* InBO$_{2}$ in P2$_{1}$, no. 4: r²SCAN electronic permittivity 4.69
* NaLiZrF$_{6}$ in P$\bar{3}$1m, no. 162: r²SCAN electronic permittivity 2.14, lowest optical vibration 92 cm⁻¹, highest vibration at Γ, with the longitudinal shift 623 cm⁻¹, polar coupling factor 1/ε∞ − 1/ε0 0.331
* NaBeBO$_{3}$ in P6$_{3}$/m, no. 176: r²SCAN electronic permittivity 2.51
* Li$_{4}$TeO$_{5}$ in P$\bar{1}$, no. 2: HSE electronic permittivity 3.09, lowest optical vibration at Γ 77 cm⁻¹, highest vibration at Γ, with the longitudinal shift 816 cm⁻¹
* Pb2OF2 in P-4m2: r²SCAN electronic permittivity 4.58, lowest optical vibration -159 cm⁻¹, highest vibration at Γ, with the longitudinal shift 392 cm⁻¹
* BaBeSiO$_{4}$ in Cm, no. 8: r²SCAN electronic permittivity 2.82, lowest optical vibration at Γ 59 cm⁻¹, highest vibration at Γ, with the longitudinal shift 1064 cm⁻¹, mean frequency of the polar vibrations 127 cm⁻¹
* KIn(OH)4 in C2: r²SCAN electronic permittivity 2.76, lowest optical vibration at Γ 59 cm⁻¹, highest vibration at Γ, with the longitudinal shift 3718 cm⁻¹
* RbGaAl$_{2}$Te$_{5}$ in Cm, no. 8: r²SCAN electronic permittivity 6.51
* RbBiF$_{6}$ in P4$_{2}$/m, no. 84: r²SCAN electronic permittivity 2.06, lowest optical vibration at Γ 21 cm⁻¹, highest vibration at Γ, with the longitudinal shift 589 cm⁻¹
* GaGeSiAs in R3m, no. 160: r²SCAN electronic permittivity 12.60, lowest optical vibration at Γ 57 cm⁻¹, highest vibration at Γ, with the longitudinal shift 408 cm⁻¹, polar coupling factor 1/ε∞ − 1/ε0 0.0055
* SrAcAlO$_{4}$ in Cmcm, no. 63: r²SCAN electronic permittivity 3.89, lowest optical vibration at Γ 94 cm⁻¹, highest vibration at Γ, with the longitudinal shift 714 cm⁻¹, mean frequency of the polar vibrations 215 cm⁻¹
* NbRuAs in F$\bar{4}$3m, no. 216: r²SCAN electronic permittivity 19.93, lowest optical vibration 201 cm⁻¹, highest vibration at Γ, with the longitudinal shift 316 cm⁻¹, largest principal refractive index 4.46, mean Born charge of Ru -7.23 e